Calculated properties

r2SCAN predicts that Ge (Fd$\bar{3}$m) (in tension along [100], other stresses relaxed) has a d$_{min}$(Ge–Ge) at peak stress (neighbor pairs of the unstrained lattice) of 2.62 Å and a max. Ge-Ge interatomic distance at max. stress (zero-strain neighbor list) of 2.62 Å.

RPBE on r2SCAN geometries gives Li on the Ti site in TiAl$_{3}$ (I4/mmm) (rich limits set by the pure elements or spontaneous vacancies, ignoring other compounds) (remark: not checked against measurements) a solution energy of Li under Ti-rich conditions, relative to bulk Li of 1.47 eV and a solution energy of Li under Al-rich conditions, relative to bulk Li of -0.08 eV.